Computed values

* sigma-Ni2P2O7 (P21/c), (010) surface, 14.7 Å film: r²SCAN+rVV10 (remark: not the ground state) net magnetization 0.36 Bohr magnetons per atom
* cubic Na5Li3 (Im-3m): AM05 electronic DOS in a window of about ±0.4 eV centered on the Fermi energy 0.495 states/eV per atom
* CsAu2F7 (C2/c): HSE cell parameter a 11.56 angstrom, b-axis length 11.02 angstrom, lattice constant c 7.688 angstrom, crystallographic density D_x 5.341 g/cm3, average nearest-neighbor distance 2.032 angstrom, cell angle beta (conventional cell) 123.0 deg
* monoclinic Ti8ZnSb2 (C2/m): HSE12 electronic DOS in a window of about ±0.4 eV centered on the Fermi energy 0.602 states/eV per atom
* Ir2Ni5Pt7Ag2 (I-42m): PET-OMat-S (machine-learned potential) B_0 199 GPa
* RuNi3Si4 (R3): GGA-PBEsol electronic DOS in a window of about ±0.4 eV centered on the Fermi energy 0.305 states/eV per atom
* Mn8Co (I4/mmm), (101) surface, 9.4 Å film: GGA-PBEsol (remark: doubtful) average nearest-neighbor distance 2.376 angstrom, film thickness (nucleus to nucleus) 8.305 angstrom, shortest interatomic distance 2.341 angstrom
* Ge2Si10H3, 2D sheet, Cl substitution at the outermost H sites: r²SCAN ionization potential (IP) 5.83 eV
* monoclinic Ba2Zr3O8 (C2/m): DSH calculated band gap 6.83 eV
* hexagonal Ta3Nb2N5 (P-6m2), v(N)^0 center (next to 3 Nb and 3 Ta), 40-atom supercell, elemental reference states: GGA-PBEsol defect formation enthalpy ΔH_f 4.93 eV
* hexagonal LaPtSb (P63mc), v(Sb)^0 center, cell size N_atoms = 24: r²SCAN electronic DOS in a window of about ±0.4 eV centered on the Fermi energy 0.333 states/eV per atom
* Mo3WO8F8 (Imm2): rev-vdW-DF2 mean atomic volume 13.1 Å3/atom
* tetragonal RhPd2Cu9 (P4/mmm), v(Rh)^0 center, 48-atom supercell, elemental reference states: PET-OMat-S (machine-learned potential) defect formation enthalpy ΔH_f 1.00 eV
* monoclinic TiNiCu2 (P21/m), (010) face, 3.8 Å thick: r²SCAN+rVV10 electronic DOS in a window of about ±0.2 eV centered on the Fermi energy 0.624 states/eV per atom
* Ca2Pd2Au3 (C2/m), (001) surface, 12.8 Å film: r²SCAN electronic DOS in a window of about ±0.2 eV centered on the Fermi energy 0.344 states/eV per atom
* tetragonal BaIr4In6 (I-42m), (100) face, 10.5 Å thick: r²SCAN surface energy σ 1.35 J/m²
* Y4Ir2Pd (R-3m): GGA-PBEsol wavenumber of the lowest-lying optical phonon at the Brillouin zone centre (negative if imaginary) 73.00 cm-1
* orthorhombic Ba2Pd3AgIn4 (C222), v(Pd)^0 center (4-fold site), 30-atom supercell, elemental reference states: GGA-PBEsol defect formation enthalpy ΔH_f 1.13 eV
* Au4InSnSb2 (I4/mmm), (100) surface, 14.1 Å film: GGA-PBEsol work function 4.53 eV
* monoclinic BaH4O2Br2 (C2/c), (001) face, 7.6 Å thick: HSE calculated band gap 5.59 eV
* Al3B3P4As2 (P3m1), neutral As vacancy (4-fold site), 48-atom cell: LDA (remark: doubtful: the moment doesn't fit the electron count, so bands are partly filled on this k-mesh) total magnetic moment per cell 0.560 μB, maximum local spin moment 0.386 μB
* ZrS (P4/nmm), Hf substituting for Zr, 1 in 16: r²SCAN electronic DOS in a window of about ±0.4 eV centered on the Fermi energy 0.571 states/eV per atom
* In2Ga3P5 (I-4m2), (100) surface, 7.9 Å film: HSE calculated band gap 1.83 eV; vs measured: Ga0.6In0.4P (alloy, F-43m): optical gap 1.85 eV (approximate, 3.5-4 nm film made by ion implantation on GaP(111), optical absorption)
* orthorhombic RhPd5 (Cmmm), (010) face, 11.6 Å thick: optB88-vdW electronic DOS in a window of about ±0.2 eV centered on the Fermi energy 2.046 states/eV per atom
* monoclinic SnGe3Si (Cm), Ge(Si)^0 center (site 2 of 2), 30-atom supercell, elemental reference states: AM05 (remark: doubtful: it includes the strain energy of another functional's geometry) defect formation enthalpy ΔH_f -0.13 eV
* orthorhombic Sr3MnN3 (Cmcm), Zn(Mn) center, 1 in every 4 substituted: PBEsol+DMFT highest long-lived on-site d-electron moment in the paramagnetic (PM) phase 2.066 μB, max. instantaneous d moment 2.490 μB
* Mn5Si3-type Y5Si3, Rh(Si) center, 1 in every 12 substituted: r²SCAN+SOC electronic DOS in a window of about ±0.4 eV centered on the Fermi energy 0.605 states/eV per atom
* orthorhombic Hg4MgSe4Te (Imm2): GGA-PBEsol calculated band gap 0.00 eV
* tetragonal Ba2CuWO6 (I4/mmm), v(O)^0 center (5-fold site), 30-atom supercell, elemental reference states: r²SCAN defect formation enthalpy ΔH_f 3.85 eV
* tetragonal Sc5Pt4Zn (P4/mmm), Pd(Pt) center (next to 5 Pt, 8 Sc and 1 Zn), 1 in every 16 substituted: GGA-PBEsol substitutional energy 0.59 eV
* rhombohedral Sn3PtS8 (R-3m): r²SCAN+D3(BJ) calculated widest band gap in the vicinity of the Fermi level 1.147 eV, calculated energy separation between the highest filled and lowest empty states 1.147 eV
* tetragonal Y5P4S (I4/m), (100) face, 8.8 Å thick: HSE work function 3.29 eV